Computed values

| compound | symmetry | case | functional | N(E) within ~0.2 eV of E$_F$ [states/eV per atom] |
|---|---|---|---|---|
| (100) Pd$_2$Zn$_3$Al$_2$ surface | C2/m | 8.7 Å thick film | vdW-DF-cx | 0.350 |